1. tantalum rhenium selenide (TaReSe4) [P2/m, #10]: rSCAN average DOS within approximately ±0.2 eV of the Fermi level 0.320 states/eV per atom
2. InGaAsSb [R3m, #160], biaxially strained by +3.6% in the (0001) plane: DFT-PBE average DOS within approximately ±0.2 eV of the Fermi level 0.116 states/eV per atom, E_strain 19.49 meV atom⁻¹, half-trace of the in-plane stress tensor (compression negative) 2.733 GPa
3. fluorite-type LaH2 [Fm-3m, #225]: DFT-PBEsol average DOS within approximately ±0.2 eV of the Fermi level 0.319 states/eV per atom, average v_F 5.061 10⁵ m/s
4. molybdenum chromium nitride (Mo3CrN4) [P-3m1, #164]: DFT (r2SCAN) average DOS within approximately ±0.2 eV of the Fermi level 0.565 states/eV per atom